Computed values

protolytic elimination of HBr from BBr₂OCH₃ + CH₃OH to form BBr(OCH₃)₂ in the gas phase by PW6B95-D3(BJ)//ωB97X-D3(BJ) (remark: the same calculation in ωB97M-V missed its lab check on activation energies) => activation enthalpy at 298 K (from separated reactants, singlet path) 6.0 kJ/mol